Simulation summary

m-HfO2, complex of nitrogen replacing oxygen and tantalum replacing hafnium, O site with Hf coordination number 3 and average bond distance 2.08 Å, supercell moment 0 μB for charge +2, 1 μB for charge +1; HSE (remark: one charge is never the lowest (negative U); a lower electronic state was found; such values missed their lab check); relaxation energy (charge +2, from the geometry of charge +1) 2.21 eV; relaxation energy (charge +1, from the geometry of charge +2) 3.69 eV
Si2N2O (Cmc2_1), Ag_i diffusion, path: the lowest for long-range travel along one line, charge +1; r²SCAN (remark: not checked against measurements); migration barrier at a hydrostatic volume change of -1.5% 0.737 eV; migration barrier at a hydrostatic volume change of +1.5% 0.599 eV; migration barrier at -2% biaxial strain in the (001) plane 0.859 eV; migration barrier at +2% biaxial strain in the (001) plane 0.518 eV; migration barrier at -1% strain under uniaxial stress along [100] 0.661 eV; migration barrier at +1% strain under uniaxial stress along [100] 0.674 eV
HfZrO4 (Pc), F on O's site next to F on O's site, polar orthorhombic phase, Hf and Zr in alternate (001) planes, charge -1, spin 1/2, on the O site with 1 Hf and 2 Zr at a mean 2.11 Å and the O site with 1 Hf and 2 Zr at a mean 2.11 Å, about C1 symmetry, nucleus: Zr with 6 O at 2.09 to 2.55 Å and 1 F at 2.14 Å, 3.31 Å from the atom with the most spin; DD-PBE0 on HSE06 geometries (remark: not checked against measurements; this charge is never the stable one); quadrupole coupling eQVzz/h of ⁹¹Zr 35.3 MHz
protonolysis reaction RuCl3I(g) + HI(g) → RuCl2I2(g) + HCl(g); ωB97X-D3(BJ); H-I distance (reacting bond in the second reactant) 1.61 Å; H-I Mayer bond order (reacting bond in the second reactant) 0.99
splitting of surface-bound Si3H8 into surface-bound SiH3SiHSiH3 and one hydrogen adatom on the Si termination of C54-TiSi2(111) precovered with CH3CH(CH3)O at an areal density of 4.4 nm⁻², slab area 1.36 × 10⁻¹⁴ cm² per cell; RPBE//rev-vdW-DF2 (remark: the layer has a lower arrangement that the search missed; the surface itself rearranges; counts from the reactant's rearranged layer; the top may be too high, as its layer is in a higher form than the reactant's; the search may have missed a lower arrangement of the layer); energy of the transition state relative to the gas-phase reactant 3.40 eV
interstitial H in amorphous In-Ga-Zn oxide (In:Ga:Zn = 4:1:1), 174-atom sample no. 7, Fermi level at the conduction band minimum, against ½H2; HISS (remark: a learned potential made the glass; the activation energy is too high, to judge by measurements; corrected for the glass's own relaxation); lowest formation energy plus long-range migration barrier (charge +1) 0.24 eV
2H-phase WS2 (P63/mmc) with 2.08% Te-for-S substitution (dopant concentration 7.7×10²⁰ cm⁻³), bulk layered host at its undoped r2SCAN+rVV10 lattice constants, regularly spaced neutral dopants, without spin-orbit effects; r2SCAN on r2SCAN+rVV10 geometries (remark: not checked against measurements); shift on doping of the lowest level into which the conduction band edge splits -0.047 eV; spectral weight of the lowest level into which the conduction band edge splits 73 %; shift on doping of the second-lowest level into which the conduction band edge splits 0.030 eV; spectral weight of the second-lowest level into which the conduction band edge splits 25 %
amorphous In-Ga-Zn oxide (In:Ga:Zn = 2:3:1), Ga atom (bonded to 4 O at 1.78 to 1.89 Å), defect-free, quenched sample 5; LAK on r2SCAN geometries (remark: such values missed their lab check; a learned potential made the glass); quadrupole coupling C_Q of ⁷¹Ga -19.6 MHz